DFT results

[LDA (CP2K, unrelaxed, minimal basis)] Ru (10-14) grain boundary: specific resistance γR = 0.4404 fΩ m²
[PET-MAD (a learned potential)] single Ge hop across site 21 of non-crystalline SiO2 model G (Si⁴⁺-O-Si⁴⁺ pathway, Si-O-Si = 130°): reaction energy of the hop = -0.318 eV, activation energy for migration = 0.838 eV
[a tunnelling model on HSE06+SOC] As substituting for Si in plane 2 (site 1, 4 Si neighbors) at the a-Ti0.50Si0.50/Si interface, sample 15: log₁₀(ρc in Ω·cm²) = -9.21
[r²SCAN] Σ9(221) Mo with S_i at GB site 3: ΔE_seg per defect = -2.72 eV, grain boundary energy = 0.812 J/m2, excess volume = 0.647 angstrom, specific resistance γR = 1.098 fΩ m²
[a tunnelling model on r2SCAN (VASP, relaxed)] P for Si in plane 2 (site 1, with 1 Ti and 4 Si as neighbours) at a contact of amorphous Ti0.50Si0.50 on Si, sample 7: log₁₀(ρc in Ω·cm²) = -9.33
[r²SCAN] Σ5(210) grain boundary in Ir with P at interstitial site 1 and B at interstitial site 2 (2-fold supercell): ΔE_seg per defect = -1.70 eV, grain boundary energy = -0.0251 J/m2, excess volume = 0.757 angstrom, specific resistance γR = 0.6894 fΩ m²
[r2SCAN (our DFT code, on a learned potential's structure)] (20-23) GB in Ru (configuration 2) with three O interstitials at sites 1, 2 and 3: specific resistance γR = 1.025 fΩ m²
[a tunnelling model on r2SCAN (our DFT code, unrelaxed)] S in a void of the film (site 3, with 3 Ti, 1 Ge and 3 Si as neighbours) at a contact of amorphous Ti0.50(Si,Ge)0.50 on Si0.5Ge0.5, sample 10: log₁₀(ρc in Ω·cm²) = -9.23
[MP2 (Psi4)] loss of CH2O from (HO)(H3C)2Si–OCH2F: activation barrier = 1.550 eV, reaction energy = -0.002 eV
[r2SCAN (our DFT code, on a learned potential's structure)] a Σ11(113) grain boundary in Rh with H in hole 1 and H in hole 2: specific resistance γR = 0.3293 fΩ m²
[r2SCAN (our DFT code, free layers: 2, k points: 12, layers: 4, spin orbit: False)] atomic oxygen on the Tc monolayer supported on Re/Pd(111): O adatom adsorption energy (1/4 ML) = -3.86 eV, differential O chemisorption energy (1/4 → 1/2 ML) = -3.60 eV, adsorption energy E_ads of the O added between 1/2 and 1 ML = -2.91 eV, Δφ(θ = 1/4 ML) = 0.27 eV, ω⊥ of adsorbed O at θ = 1/4 ML = 513 cm⁻¹
[r²SCAN] In substituting for Si in plane 2 (site 4, 4 Si neighbors) at the a-Ti0.50Si0.50/Si interface, sample 24: dopant-induced volume change ΔV = 6.66 Å³, residual energy E_res after removing the dopant = 9e-05 eV, magnitude of the residual volume change after removing the dopant = 0.077 Å³
[PET-MAD (a learned potential, unrelaxed)] B substituting for Si in plane 3 (site 1, 4 Si neighbors) at the a-Ni0.50Si0.50/Si interface, sample 1: segregation energy ΔE_seg vs. bulk = -0.0828 eV
[a tunnelling model on r2SCAN (VASP, relaxed, force limit: 0.015, k points: 4, spin orbit: False)] Sb substituting for Si in plane 4 (site 1, 4 Si neighbors) at the a-Pt0.50Si0.50/Si interface, sample 1: log₁₀(ρc in Ω·cm²) = -9.47
[HSE] elementary O diffusion step along Si⁰→Si²⁺→NH (NH-for-O substitution) at the interface of SiO2 with (111)-oriented silicon (model A, entry 71, 2.41 Å Si–Si bond, 148° Si–O–Si angle) under an applied strain of -3.0%: formation energy referenced to the atom in crystalline Si = -1.14 eV, reaction energy of the hop = 3.87 eV
[PET-MAD (a learned potential)] Σ11(332) grain boundary in Mo with O in hole 1 and O in hole 2 and O for its roomy atom: ΔE_seg per defect = -2.36 eV, excess volume = 1.10 angstrom
[CCSD(T) (Psi4, jul-cc-pV(D+d)Z)] insertion channel of the InH + ClH2Si-Cl reaction: barrier to insertion = 68.02 kJ/mol, ΔrE = -46.35 kJ/mol
[PET-MAD (a learned potential, unrelaxed)] Sn_Ge at the a-Ti0.50(Si,Ge)0.50/Si0.5Ge0.5 contact (plane 5, site 8, 1 Ge + 3 Si neighbours, wide sample 2): segregation energy ΔE_seg vs. bulk = -0.0253 eV
[PET-MAD (a learned potential)] a Σ5(310) grain boundary in Mo with B in hole 1 and Cl for its roomy atom: ΔE_seg per defect = -2.26 eV, grain boundary energy = -2.96 J/m2, excess volume = 1.62 angstrom
[r2SCAN (our DFT code, free layers: 2, k points: 12, layers: 4, vacuum ang: 18)] oxygen on Nb(110) at +2% strain: O adatom adsorption energy (1/4 ML) = -5.15 eV, Δφ(θ = 1/4 ML) = -0.17 eV
[a tunnelling model on r2SCAN (VASP, relaxed)] Al substituting for Si in plane 2 (site 3, 4 Si neighbors) at the a-Ti0.50Si0.50/Si interface, wide sample 6: log₁₀(ρc in Ω·cm²) = -9.10
[a tunnelling model on r2SCAN (VASP, relaxed, spin orbit: False)] Sb for Ge in plane 4 (site 4, with 3 Ge and 1 Si as neighbours) at a contact of amorphous Ti0.50(Si,Ge)0.50 on Si0.5Ge0.5, sample 2: log₁₀(ρc in Ω·cm²) = -9.49
[the mean of r2SCAN and BEEF-vdW] oxygen on a monolayer of Ni on Zn on Cu(111) at +3% strain: O adatom adsorption energy (1/4 ML) = -2.57 eV, differential O chemisorption energy (1/4 → 1/2 ML) = -1.92 eV, adsorption energy E_ads of the O added between 1/2 and 1 ML = -0.393 eV, Δφ(θ = 1/4 ML) = 0.58 eV, ω⊥ of adsorbed O at θ = 1/4 ML = 458 cm⁻¹, energy change on swapping the surface and subsurface layers under oxygen = 0.029 eV per atom
[CCSD(T) (PySCF, jul-cc-pV(D+d)Z)] insertion of In(SH) into the H3Si–SiH3 bond: barrier to insertion = 179.27 kJ/mol, ΔrE = 2.02 kJ/mol, attacker singlet/triplet gap = 258.51 kJ/mol
[ωB97M-V (PySCF)] insertion of SiHF into the H3Si–PH2 bond: binding energy of the pre-reaction complex = 49.15 kJ/mol, barrier to insertion = 19.10 kJ/mol, ΔrE = -178.33 kJ/mol
[the mean of r2SCAN and BEEF-vdW] oxygen on a monolayer of Re on Os(0001): O adatom adsorption energy (1/4 ML) = -3.45 eV, differential O chemisorption energy (1/4 → 1/2 ML) = -3.32 eV, adsorption energy E_ads of the O added between 1/2 and 1 ML = -3.02 eV, Δφ(θ = 1/4 ML) = -0.017 eV, ω⊥ of adsorbed O at θ = 1/4 ML = 537 cm⁻¹, energy change on swapping the surface and subsurface layers under oxygen = 0.27 eV per atom
[PET-MAD (a learned potential)] Na hopping along Si⁰-Si²⁺-O at a Si(001)/SiO2 interface, model A (entry 10: Si-Si 2.37 Å, Si-O-Si 138°): formation energy referenced to the atom in crystalline Si = -1.18 eV, activation energy for migration = 0.333 eV
[r²SCAN] C-doped Cu Σ17(530) grain boundary (interstitial site 1): ΔE_seg per defect = -0.596 eV, grain boundary energy = 0.685 J/m2, excess volume = 0.377 angstrom, specific resistance γR = 0.3738 fΩ m²
[HSE] Pd hopping along Si³⁺-Si³⁺-O at a Si(001)/SiO2 interface, model B (entry 1: Si-Si 2.26 Å, Si-O-Si 123°) at +1.4% strain: reaction energy of the hop = 1.24 eV, activation energy for migration = 1.25 eV
[r²SCAN] Σ5(310) Cu GB interstitially co-doped with S at position 1 and O at position 3: ΔE_seg per defect = -1.31 eV, grain boundary energy = -1.11 J/m2, excess volume = 1.39 angstrom
[HSE06 (Psi4)] insertion of GeH2 into the H3C–SiH3 bond: barrier to insertion = 68.71 kJ/mol, ΔrE = -146.76 kJ/mol, attacker singlet/triplet gap = 104.18 kJ/mol
[PET-MAD (a learned potential)] O hopping along Si²⁺-CH2(for O)-Si⁴⁺ at a Si(001)/SiO2 interface, model B (across 30: Si-O-Si 160°) at +7.0% strain: reaction energy of the hop = -0.692 eV, activation energy for migration = 2.18 eV